Compound & Space group & System & Functional & Remark & Result \\
\hline
NbN & P-6m2, No. 187 & Na impurity, rich limits from the elemental reference phases or the onset of spontaneous vacancy formation, neglecting secondary compound phases & PBEsol on r2SCAN geometries & the same calculation in r2SCAN missed its lab check; a structure wasn't relaxed in its final electronic state; this route is in doubt & equilibrium activation energy for diffusion by the Nb vacancy mechanism, relative to its most stable site (Nb-rich limit) 5.69 eV; equilibrium activation energy for diffusion by the Nb vacancy mechanism, relative to its most stable site (N-rich limit) 3.03 eV \\
single Ti adatom on Si(100)-(2×1):H (1 H per Si dimer atom) & - & allowing chemical reaction with the surface & rev-vdW-DF2 & the same calculation in r2SCAN+rVV10 missed its lab check; an atom lies within the surface; it reacts with the surface, and a lower structure may well be missing & −E$_{ads}$, relative to the free atom (positive for stable adsorption) 3.66 eV \\
a-HfO$_2$/a-Al$_2$O$_3$ stack & - & O vacancy (charge +2; 0.5 Å into the amorphous HfO2 from the interface; nearest its centre are O at 1.3 Å, Hf at 1.7 Å and O at 1.9 Å) in a stack & PBEsol on HSE06 geometries & atoms' shifts narrowly missed their lab check; one small model of the interface; includes a wider rearrangement of the stack; atoms move off their sites & defect-induced initial-state O 1s core-level shift for one atom 1.3 Å from the defect center 0.14 eV; defect-induced initial-state Hf 4f core-level shift for one atom 1.7 Å from the defect center 0.13 eV; defect-induced initial-state O 1s core-level shift for one atom 1.9 Å from the defect center 0.60 eV; defect-induced initial-state Hf 4f core-level shift for one atom 2.5 Å from the defect center 0.50 eV; defect-induced O 1s core-level binding energy shift (initial-state approximation, single atom at 2.6 Å from the defect centre, lower-valued of 2 groups there) 0.07 eV; defect-induced ΔE$_B$(O 1s) (initial state, one atom 2.6 Å from the defect center, higher of 2 distinct values there) 0.45 eV \\
α-cristobalite SiO2(101) with 4.9 single silanols per nm² & - & etch step (*O)3Si(OH) + HF(g) + H2O(g) → (*O)3SiF + H2O(g) + H2O(g) (HF replacing OH, with H2O as the proton's relay), 1.63 nm² cell & RPBE//r2SCAN+rVV10 & not checked against measurements & co-adsorption energy of both molecules before reaction (negative if bound) -0.70 eV; ΔE$_r$ from isolated reactants to desorbed products -0.37 eV; lowest reaction energy found among the sites, separated reactants to separated products -0.43 eV; E(adsorbed products) − E(separated reactants) -0.95 eV; energy required to desorb both product molecules into the gas phase 0.59 eV \\